TlLaW2O8 (C2/m) was studied in r²SCAN, where its n-type DOS effective mass equals 6.8 mₑ, its electron effective density of states (Nc) at 300 K equals 4.4e+20 per cm³, its energy of the next conduction band above the lowest one equals 0.01 eV, its hole effective mass equals 1.9 mₑ, its density of states effective mass of holes equals 3.9 mₑ and its valence-band effective DOS at 300 K equals 1.9e+20 per cm³.
Within r2SCAN+SOC, C14H12B2O4 (P21/c) is found to have a valence-band spin splitting Δv of 0.00 meV, a valence-band spin-splitting coefficient α of 0.00 eV Å, a spin-orbit-induced spin splitting in the conduction band of 0.00 meV and a coefficient α of the linear-in-k spin splitting in the conduction band of 0.00 eV Å.
Within r²SCAN, NbMn₃Rh₄ (P4/mmm) is found to have a reflectance dip wavelength of 550 nm and a reflectivity at the dip wavelength of 54 %.
Within r²SCAN, La₆InBi (P4/mmm) is found to have a reflectivity at 450 nm of 52 %, a reflectivity at 550 nm of 59 %, a reflectivity at 633 nm of 66 % and a reflectivity at 650 nm of 67 %.
BaCuSbTe₃ (P2₁/m) was studied in r2SCAN+rVV10, where its b-axis hole effective mass equals 0.31 mₑ, its hole mass along the a-axis equals 18 mₑ and its out-of-plane hole effective mass (⊥ ab) equals 24 mₑ.
Within r²SCAN, Y₂Rh₄Ga₅ (Fmmm) is found to have a density of states at the Fermi level of 0.54 per eV per atom.
Within r²SCAN, YAuOS (P2221) is found to have a mean Bader basin volume V_Bader of Y of 13.5 Å^3, a mean Bader basin volume V_Bader of Au of 30.9 Å^3, a mean Bader basin volume V_Bader of O of 14.2 Å^3 and a mean Bader basin volume V_Bader of S of 26.0 Å^3.
Within r²SCAN, VRh₈Ga₂ (C2/m) is found to have an Im ε_inter at ħω = 3 eV of 19 and an Im ε_inter at ħω = 5 eV of 6.0.